First-principles data

Within r2SCAN meta-GGA, Br_i diffusion in RuAl in Pm-3m (highest-energy transition state of 3D migration, Br with 4 Ru and 4 Al neighbors, host Ru off-site) is found to have a shortest Br-Ru distance of 2.25 Å, a shortest Br-Al distance of 2.29 Å, a distance of Br from the nearest ideal Ru site (a vacated one) of 0.93 Å and a length of Br's hop of 0.93 Å.